MS1 predicts that Sc3Co4Zn (R-3m) has a DOS within ~0.2 eV of EF of 0.478 states/eV per atom.